First-principles data

Task: estimate the r2SCAN on HSE06 geometries result for a complex of a germanium substitutional and an interstitial chromium atom (Ge_Si–Cr_i) in silicon (charge +1, spin 5/2, about C2v symmetry, nucleus: Cr with 9 Si at 2.47 to 2.76 Å and 1 Ge at 2.78 Å, part of the defect and with the most spin) (remark: transition-metal guests' couplings missed their lab check; the orbital term is left out, and may be large; in a test radical the isotropic part was over 25% off the all-electron value).
Answer: A_iso(⁵³Cr) 8.06 MHz and anisotropic hyperfine constant b of ⁵³Cr (A∥ = a + 2b) -0.07 MHz

Task: estimate the r2SCAN + harmonic transition-state theory result for oxygen hopping between interstitial positions in hexagonal tantalum nitride (#187) (in the fastest direction, along [001], under 1 bar each of H2O and H2, as if the solution stayed dilute and no compound formed) (remark: not checked against measurements; a lower path may have been missed).
Answer: log₁₀[Φ/(atoms m⁻¹ s⁻¹)] at 100 °C -69.7, log₁₀[Φ/(atoms m⁻¹ s⁻¹)] at 400 °C -29.6 and log₁₀[Φ/(atoms m⁻¹ s⁻¹)] at 800 °C -10.9

Q: What does scalar-relativistic MP2 give for a pair of neutral S and I atoms in vacuum (lowest electronic state found, relative to the separate atoms) (remark: not checked against measurements)?
A: The interaction energy at a separation of 0.4 Å is 2833.6 eV, the interaction energy at a separation of 0.5 Å is 1547.3 eV, the interaction energy at a separation of 0.6 Å is 923.1 eV, the interaction energy at a separation of 0.7 Å is 555.8 eV, the interaction energy at a separation of 0.8 Å is 347.4 eV and the interaction energy at a separation of 0.9 Å is 228.0 eV.

Task: estimate the rev-vdW-DF2 result for the CH3NH2* fragmentation step giving CH3* + NH2* on an W(110) slab (remark: not checked against measurements).
Answer: Δ_rE for separately adsorbed species -1.26 eV

Task: estimate the DD-PBE0 on HSE06 geometries result for a complex of a fluorine atom occupying an oxygen lattice site and an interstitial hydrogen atom (F_O–H_i) in alpha-quartz silica (#154) (charge -1, spin 1/2, about C1 symmetry, nucleus: Si with 3 O at 1.64 to 1.66 Å, 1 H at 1.82 Å and 1 Si at 2.58 Å, with the most spin) (remark: this charge is never the stable one).
Answer: Voronoi spin population of the atom 0.407 electrons

Q: What does r2SCAN-D4//ωB97X-D3(BJ) give for the gas-phase dissociative ionization e⁻ + Ga(CF3)3 → Ga(CF3)2 + CF3⁺ + 2 e⁻ (remark: not checked against measurements)?
A: The thermodynamic energy threshold E_thr at 0 K is 11.82 eV.

Task: estimate the r2SCAN result for polar orthorhombic (Pca21) ZrO2 with Er on 18.8% of the cation sites and compensating vacancies on 4.69% of the O sites (stress-free, one quasi-random Zr26Er6O61 cell) (remark: not checked against measurements; the polar phase is strongly distorted; a more distorted form of the stress-free polar phase is lower; 4f levels left out).
Answer: calculated energy band gap (counting any defect levels) 4.0 eV

Task: estimate the r2SCAN with a full core hole result for an O atom (neighbours Ga at 1.93 Å (which has 5 O), In at 2.02 Å (5 O), In at 2.13 Å (6 O)) in amorphous In-Ga oxide (In:Ga = 1:1) (defect-free, quenched sample 3, 1 eV broadening, energy scale calibrated to ZnO's measured peak) (remark: not checked against measurements; a learned potential made the glass).
Answer: O K-edge absorption cross section at the 1st of 4 peaks 0.96 Mb, O K-edge absorption cross section at the 2nd of 4 peaks 0.79 Mb, photoabsorption cross-section σ at the 3rd of 4 O K-edge peaks 0.72 Mb and O K-edge absorption cross section at the 4th of 4 peaks 0.46 Mb

Q: What does r2SCAN-D4//ωB97X-D3(BJ) give for the gas-phase dissociative ionization e⁻ + Se(SiMe3)Cl → Se(SiMe3)⁺ + Cl + 2 e⁻ (remark: not checked against measurements)?
A: The thermodynamic energy threshold E_thr at 0 K is 11.02 eV.

Q: What does PBEsol give for Cl diffusion along the Σ3 (112)[1-10] symmetric tilt grain boundary in bcc Mo (remark: the same calculation in r2SCAN missed its lab check)?
A: The segregation energy, E_seg, with respect to the most stable bulk site in Mo (negative for attraction) is -0.50 eV.

Task: estimate the PBEsol result for a free-standing [110] nanowire (d = 0.85 nm) of cubic cobalt aluminide (#221) (20 atoms per repeat, as Al10Co10, 300 K, current along the wire, by projection on atomic spheres).
Answer: ballistic conductance fraction at undercoordinated sites 86.0 %

Q: What does r2SCAN give for a complex of a chlorine atom occupying a carbon lattice site and a vacancy on the carbon sublattice (ClC–VC) in 4H-silicon carbide (on the hexagonal site of C and the hexagonal site of C, net spin 0 μB at charge +1 and 1 μB at charge 0) (remark: the carrier changes its orbital on the way; such barriers missed their lab check, and real ones can be far lower)?
A: The electron capture barrier from Marcus theory (initial charge state +1) is 0.00 eV and the Marcus-theory energy barrier to hole capture, initial charge 0 is 0.96 eV.

Q: What does PBE0-D3(BJ)//ωB97X-D3(BJ) give for the gas-phase dissociative electron attachment e⁻ + IrCp → Ir + Cp⁻ (remark: not checked against measurements; includes a large, rough spin-orbit shift)?
A: The thermodynamic energy threshold E_thr at 0 K is 1.18 eV.

Q: What does TASK give for H interstitial (H_i) near the interface, o-Hf0.5Zr0.5O2(100) on a-SiO2 (2.8 Å into the amorphous SiO2 from interface 2, bonded to 1 O at charge +1, bonded to 1 Si + 1 Zr at charge -1) (remark: one site in one model; its depth differs with its charge; the same calculation in HSE06 missed its lab check)?
A: The defect charge transition energy (+1/-1) above the valence band edge of orthorhombic Hf0.5Zr0.5O2 is 3.16 eV.

Q: What does r2SCAN ΔSCF on HSE06 geometries give for an O atom (bonded to 3 Al at 1.81 to 1.98 Å; 4.8 Å from the defect's centre; 1.0 Å into the amorphous Al2O3 from the interface) at an O vacancy (charge 0; 2.0 Å into the amorphous Al2O3 from the interface) in a stack of amorphous Al2O3 on amorphous InGaZnO4 (remark: atoms' shifts narrowly missed their lab check; one small model of the interface; includes a wider rearrangement of the stack; the band offset between the layers probably has the wrong sign)?
A: The O 1s core-electron binding energy shift (ΔCEBE), zeroed at the interior average of the amorphous InGaZnO4 film without the defect is 1.12 eV.

Q: What does r2SCAN+rVV10 give for La- and F-doped o-HfO2 (Pca2₁), La on 12.5% of cation sites and F on 6.25% of anion sites (stress-free, one quasi-random Hf28La4O60F4 cell, uniform polarization reversal with the polar and spacer layers swapping roles) (remark: not checked against measurements; another path to the same state is lower)?
A: The ferroelectric switching energy barrier is 95.7 meV per formula unit.

Q: What does binary-encounter-Bethe (BEB) theory on Hartree-Fock orbitals with an ωB97M-V threshold give for gaseous CrO2Br2 (name: dibromodioxochromium) (remark: not checked against measurements; its ionization threshold is unsure; Hartree-Fock's electronic state may differ from DFT's)?
A: The k_ion (Maxwellian electrons, k_BT = 2 eV) is 1.8e-16 m³/s, the k_ion (Maxwellian electrons, k_BT = 3 eV) is 1.8e-15 m³/s, the k_ion (Maxwellian electrons, k_BT = 5 eV) is 1.4e-14 m³/s and the k_ion (Maxwellian electrons, k_BT = 10 eV) is 7.8e-14 m³/s.

Task: estimate the PBEsol result for interstitial Mg in InGaZnO4 (P2/m) (with its cations ordered, in the lowest form on its migration path) (remark: not checked against measurements).
Answer: lowest principal value of the elastic dipole tensor for q = +2, E_F = E_VBM (positive = expansive) 8.7 eV, second-largest principal value of the elastic dipole tensor P_ij at q = +2 with the Fermi level at the valence band edge (positive sign for expansion) 14.9 eV and maximum eigenvalue of the elastic dipole tensor P_ij for q = +2 and E_F = E_VBM (positive = expansive) 32.1 eV

Task: estimate the HSE06 on r2SCAN geometries result for an In atom (neighbours O at 2.11, 2.11, 2.17, 2.19, 2.26 and 2.57 Å; nearest metal Ga at 3.29 Å; 5.13 Å from the defect) at an O vacancy (charge +1; the missing O was bonded to 1 Ga and 2 Zn; nearest metals Ga at 1.8 Å, Zn at 2.0 Å, Zn at 2.3 Å, Ga at 3.2 Å and Ga at 3.5 Å) in non-crystalline In–Ga–Zn oxide with [In]:[Ga]:[Zn] = 1:4:1 (remark: not checked against measurements; a learned potential made the glass; this method's Ga and In couplings were 30 to 70% too small in two measured radicals; the isotropic part lacks core polarization; this form is never the stable one in HSE06).
Answer: ¹¹⁵In isotropic hyperfine coupling constant 86.0 MHz, principal ¹¹⁵In hyperfine coupling constant of least magnitude 83.0 MHz, ¹¹⁵In hyperfine coupling tensor principal component (intermediate in magnitude) 84.0 MHz and principal ¹¹⁵In hyperfine coupling constant of greatest magnitude 91.0 MHz

Q: What does HSE06 give for O on N's site in β-Si3N4 (P63/m) (on the N site with 3 Si neighbours at a mean 1.73 Å, net spin 1 μB at charge 0 and 0 μB at charge -1) (remark: one charge is never the lowest (negative U))?
A: The ΔQ in the one-dimensional configuration coordinate diagram (0/-1) is 1.99 amu^½ Å and the max. atomic displacement, 0/-1 is 0.34 Å.

Q: What does PBEsol on rescaled r2SCAN geometries give for (001) cleavage of monoclinic gallium oxide (#12) (β-gallia-type structure, axes b < c < a, β = 104°, cut between atomic planes 0.71 Å apart, with O outermost on both sides) (remark: not checked against measurements; may depend on the slab's thickness)?
A: The Griffith work of fracture after relaxation in a 1×1 in-plane cell (both fracture surfaces together) is 2.51 J/m^2.

Task: estimate the r2SCAN+rVV10 result for the reaction SiH3CH3(g) → SiH2CH3* + H* (dissociative adsorption) at the two atoms of one dimer (bare Si and bare Si) on clean Si0.5Ge0.5(001)-(2×1) surface (2.46 nm² cell) (remark: one random arrangement of the alloy).
Answer: length of the newly formed Si-Si bond in the product 2.34 Å and formed H-Si bond length in the final state (FS) 1.49 Å

Task: estimate the B2GP-PLYP-D3(BJ)//ωB97X-D3(BJ) result for the gas-phase dissociative electron attachment e⁻ + SiH2Et2 → SiHEt2⁻ + H (remark: not checked against measurements).
Answer: thermodynamic energy threshold E_thr at 0 K 2.94 eV

Task: estimate the r2SCAN result for an O atom (bonded to 4 Zn; 3.20 Å from the defect) at an O vacancy (charge 0; the missing O was bonded to 1 Ga and 2 Zn; nearest metals Ga at 1.5 Å, Zn at 1.7 Å, Zn at 1.7 Å, Zn at 3.4 Å and Zn at 3.4 Å) in non-crystalline In–Ga–Zn oxide with [In]:[Ga]:[Zn] = 1:1:4 (remark: not checked against measurements; a learned potential made the glass; with the core hole its sign may differ).
Answer: initial-state O 1s core-level binding energy shift relative to the O average in the defect-free film 0.27 eV and ΔE_B(O 1s, initial state) with respect to the same site in the defect-free cell -0.14 eV